{"compound": "hexagonal LuPtSn", "space_group": "#189", "method": "DFT-r2SCAN", "bulk modulus [GPa]": 126}
{"compound": "hexagonal Mg3Sn", "space_group": "#194", "method": "r2SCAN, from the optical spectrum", "plasma energy of the free electrons [eV]": 6.17}